First-principles data

[r²SCAN] MnPdRhSe4 in Cm, #8: log moment slope with log volume = 0.38, hydrostatic bulk modulus = 63.8 GPa
[r²SCAN] ScCo2 in P63/mmc: log moment slope with log volume = 1.06, hydrostatic bulk modulus = 136 GPa
[r²SCAN] Sc5Co4Ni in P4/mmm, #123: log moment slope with log volume = 2.04, hydrostatic bulk modulus = 104 GPa
[r²SCAN] W2Mn3Si in P63/mmc: log moment slope with log volume = 2.03, hydrostatic bulk modulus = 252 GPa
[r²SCAN] NiRhPd2 in Cm, #8: log moment slope with log volume = 0.92, hydrostatic bulk modulus = 197 GPa
[r²SCAN] Sc2FeSi2 in C2/m: log moment slope with log volume = 2.21, hydrostatic bulk modulus = 110 GPa
[r²SCAN] Y2CoNiSn4 in Pm: log moment slope with log volume = 2.46, hydrostatic bulk modulus = 80.4 GPa
[r²SCAN] Ni4Rh3 in C2/m, #12: log moment slope with log volume = 1.14, hydrostatic bulk modulus = 227 GPa